Crystal; Symmetry; Case; Method; Remark; Result
monoclinic HfO2; P21/c; C on O's site next to Mg on Hf's site, charge +2, on the O site with 3 Hf at 2.04 to 2.14 Å, atom: C with 2 O at 1.31 to 1.34 Å, 1 Mg at 2.34 Å and 2 Hf at 2.41 to 2.61 Å, part of the defect; r2SCAN ΔSCF; such values missed their lab check; initial-state contribution to the C 1s core-level shift relative to interstitial C in charge state +4 -3.01 eV
(101) surface of α-cristobalite SiO2 with a single-silanol density of 4.9 nm⁻²; -; "surface O atom (bonded to H and Si, and to Hf of the adsorbate; level with the adsorbate-free surface's top heavy atom) beside the adsorbed product of the step O-Hf(NEt2)3* + H2O → O-Hf(NEt2)2(OH)* + HNEt2 (earlier: Hf(NEt2)4 binds at O-H and loses NEt2 as HNEt2), θ = 0.61 nm⁻²"; r2SCAN on r2SCAN+rVV10 geometries; the product may have lower forms; "ground-state Bader charge of O -1.50 e; atoms-in-molecules (AIM) charge on O with the core vacancy present and its charge counted -0.91 e"
B2 adsorbed on Co/Si-terminated CoSi(100); -; -; r2SCAN+rVV10//rev-vdW-DF2; "the same calculation in rev-vdW-DF2 missed its lab check; the surface itself rearranges; the slab's lower magnetic state isn't used"; energy of formation from BH3(g) and H2(g) -1.70 eV
Heusler Pd2ZrAl; Fm-3m, No. 225; -; LAK; "not checked against measurements; the lattice has imaginary phonons at 295 K in one or more functionals"; "combined area of the spin-up and spin-down Fermi surfaces 26.2 Å⁻²; v_F (Fermi-surface average) 4.62 ×10⁵ m/s; electronic density of states at the Fermi energy, N(E_F) 0.644 states/(eV atom)"
gas-phase dissociative ionization e⁻ + YEtCl2 → YEtCl + Cl⁺ + 2 e⁻; -; -; B2GP-PLYP-D3(BJ)//ωB97X-D3(BJ); not checked against measurements; thermochemical threshold at 0 K 18.37 eV
gas-phase reaction Hf(OMe)4 → HfH(OMe)3 + HCHO; -; -; ωB97M-V//PBE0-D3(BJ); not checked against measurements; "reaction enthalpy at 298 K 242.4 kJ mol⁻¹; Gibbs free energy change of the reaction at 298 K and 1 bar 195 kJ mol⁻¹; Gibbs free energy change of the reaction at 500 K and 1 bar 159 kJ mol⁻¹; Gibbs free energy change of the reaction at 700 K and 1 bar 123 kJ mol⁻¹"
InGaZnO4 with an amorphous structure; -; "Ga atom (bonded to 4 O; 3.96 Å from the defect) at an O vacancy holding one H (charge -1; as H on metal; the missing O was bonded to 3 In and 1 Ga; nearest metals Ga at 1.5 Å, Zn at 1.9 Å, Ga at 2.2 Å, Zn at 3.2 Å and Ga at 3.3 Å)"; r2SCAN; "such values missed their lab check; a learned potential made the glass; metals trap two of the electrons, and in HSE06 such forms are almost never as stable as charge +1"; "nuclear quadrupole coupling constant C_Q of ⁷¹Ga -14.2 MHz; EFG asymmetry parameter η 0.57"
N at the coincidence interface of Rh(111) with N-terminated WC-type TaN(0001); -; one solute per 1.00 nm² of interface, lattice-matched at 16:13 surface cells with a 13.9° twist, mismatch strain of 1.5% and 1.5% taken up by TaN; r2SCAN; "not checked against measurements; an idealized interface, with no sites tried inside the TaN"; segregation energy at the most stable site, relative to an interstitial site in bulk Rh (negative = favorable segregation) -0.29 eV
amorphous mixed oxide of indium, gallium and zinc in the atomic proportions 2:1:1; -; "Ga atom (bonded to 4 O; 3.85 Å from the defect) at an O vacancy (charge 0; the missing O was bonded to 3 In and 1 Zn; nearest metals In at 1.8 Å, In at 2.0 Å, Zn at 2.1 Å, In at 2.6 Å and Ga at 3.3 Å)"; HSE06 on r2SCAN geometries; "such values missed their lab check; a learned potential made the glass"; nuclear quadrupole coupling constant C_Q of ⁷¹Ga -14.7 MHz
1,2,4-triazole adsorbed on W(110), with half a layer of O in threefold hollows (2×1); -; coverage 0.88 per nm², reacted: split into C2H2N3 (on W) and H (on W), 1 C-H bond opened; vdW-DF2; "not checked against measurements; other products may be lower"; reaction energy for chemisorption from the gas, with reaction at the surface (negative = exothermic) -1.14 eV
Pd substituting for one Si atom at a depth of 4.4 Å in Si-terminated C54 TiSi2(111); -; indexed with a < b < c; rev-vdW-DF2; the clean surface is partly reconstructed; "signed vertical distance of Pd above the clean slab's top atoms -4.14 Å; distance of Pd from the ideal lattice position 0.29 Å; shortest d(Pd–Si) 2.41 Å; shortest d(Pd–Ti) 2.62 Å; QTAIM charge of Pd -0.97 e; maximal displacement magnitude among host atoms 0.24 Å"
gas-phase dissociation WCp2H2⁺ → WCp2H + H⁺; -; -; ωB97M-V//ωB97X-D3(BJ); not checked against measurements; dissociation energy D_0 10.50 eV